DFT results

α-cristobalite SiO2(101) with 4.9 single silanols per nm², N atom (in C7H12NZr; bonded to 2 C and Zr) of the adsorbed product of the step O-Zr(C5H5)(NMe2)2* → O-ZrH(C5H5)(NMe2)* + MeN=CH2 (earlier: ZrCp(NMe2)3 binds at O-H and loses NMe2 as HNMe2), coverage 0.61 per nm² by r2SCAN+rVV10 (remark: the product may have lower forms) → shortest bond length N-C 1.44 Å, longest bond length N-C 1.46 Å, bond length N-Zr 2.02 Å, height above the adsorbate-free surface's top heavy atom 2.8 Å